First-principles data

GFN1-xTB (tight binding) gives tetragonal RuO2 (space group P4_2/mnm) (ε_biax = +3% in the (110) plane, all other strains zero) an E_strained − E_unstrained of 22.87 meV atom⁻¹ and an average in-plane normal stress (+ tensile, − compressive) of 10.48 GPa.

DFT (r2SCAN) predicts that orthorhombic Cu3TaS2Te2 (space group Cmm2) (+1.5% strain applied along the [010] axis) has an E_strained − E_unstrained of 1.000 meV atom⁻¹ and an applied uniaxial stress (σ > 0 for tension) of 0.908 GPa.

OFR2 gives rhombohedral Hf3Ge3N8 (space group R-3m) ((11-20) plane strained biaxially by -3%) an E_strained − E_unstrained of 25.30 meV atom⁻¹ and an average in-plane normal stress (+ tensile, − compressive) of -10.92 GPa.

hybrid DFT (HSE06) predicts that orthorhombic Cu2GeS3 (space group Imm2) (+1.2% strain applied along the [001] axis) has an E_strained − E_unstrained of 0.491 meV atom⁻¹ and an applied uniaxial stress (σ > 0 for tension) of 0.708 GPa.

SevenNet-l3i5 (machine-learned potential) predicts that KClF6 (space group R-3) (+1.5% uniaxial strain along [11-20]) (remark: doubtful) has an E_strained − E_unstrained of 0.217 meV atom⁻¹ and an applied uniaxial stress (σ > 0 for tension) of 0.306 GPa.

Stillinger-Weber (force field) gives zinc-blende ZnSe (space group F-43m) (+2.25% strain applied along the [110] axis) an E_strained − E_unstrained of 2.838 meV atom⁻¹ and an applied uniaxial stress (σ > 0 for tension) of 1.813 GPa.

PET-OMAD-S (machine-learned potential) predicts that monteponite (CdO) ((001) plane strained biaxially by -0.8%) has an E_strained − E_unstrained of 1.060 meV atom⁻¹ and an average in-plane normal stress (+ tensile, − compressive) of -1.687 GPa.

DFT (LDA) predicts that rhombohedral AlBP2 (space group R3m) ([1-100], [0001] shear strain component = +2.4%) has an E_strained − E_unstrained of 1.716 meV atom⁻¹ and a tangential stress of 1.461 GPa.

vdW-DF2 predicts that 3R-WSe2 (space group R3m) ((0001) plane strained biaxially by +0.5%) has an E_strained − E_unstrained of 0.618 meV atom⁻¹ and an average in-plane normal stress (+ tensile, − compressive) of 0.864 GPa.

DFT-PBEsol gives rhombohedral Na2MgHgF6 (space group R3) (+0.5% strain applied along the [1-100] axis) an E_strained − E_unstrained of 0.059 meV atom⁻¹ and an applied uniaxial stress (σ > 0 for tension) of 0.283 GPa.

DFT (r2SCAN) predicts that Ga2SiS (space group I-42d) (+2% uniaxial strain along [100]) has an E_strained − E_unstrained of 1.910 meV atom⁻¹ and an applied uniaxial stress (σ > 0 for tension) of 1.450 GPa.

EAM (force field) gives hexagonal close-packed Mg (-1.2% strain applied along the [11-20] axis) an E_strained − E_unstrained of 0.586 meV atom⁻¹ and an applied uniaxial stress (σ > 0 for tension) of -0.680 GPa.

optB86b-vdW gives NbIrSn (space group F-43m) (+1.6% biaxial strain in the (001) plane, other dimensions held) an E_strained − E_unstrained of 12.12 meV atom⁻¹ and an average in-plane normal stress (+ tensile, − compressive) of 6.021 GPa.

EAM (force field) predicts that tetragonal WPd3 (space group I4/mmm) (uniaxial strain ∥ [110]: +2%, transverse dimensions constant) has an E_strained − E_unstrained of 4.420 meV atom⁻¹ and an applied uniaxial stress (σ > 0 for tension) of 4.223 GPa.

MACE-MPA-0 (machine-learned potential) gives MoSi2-type Au2Al ((001) plane strained biaxially by +1%) an E_strained − E_unstrained of 0.855 meV atom⁻¹ and an average in-plane normal stress (+ tensile, − compressive) of 0.822 GPa.

DFT (r2SCAN) gives orthorhombic Pb2MgSSe2 (space group Imm2) (uniaxial strain ∥ [100]: +1.5%, transverse dimensions constant) an E_strained − E_unstrained of 1.756 meV atom⁻¹ and an applied uniaxial stress (σ > 0 for tension) of 1.444 GPa.